{"formula": "zinc-blende indium monophosphide", "sg": "F-43m, no. 216", "case": "N atom occupying a P lattice site adjacent to a Mg atom occupying an In lattice site, C3v-symmetric defect, net charge -1", "xc": "r2SCAN meta-GGA", "bond length Mg-N (at the defect, 64-site cell, one k-point) [Å]": 2.135, "net spin moment [μB]": 0}